Calculated properties

1. orthorhombic LaBiGeO5 (#61): r2SCAN energy spacing of the two uppermost valence bands 0.00 eV
2. Sr3In2Ge3O12 garnet: r2SCAN energy spacing of the two uppermost valence bands 0.00 eV
3. BaB2O4 (R-3c): r2SCAN energy spacing of the two uppermost valence bands 0.00 eV
4. Ca3Ga2Si3O12 garnet: r2SCAN energy spacing of the two uppermost valence bands 0.00 eV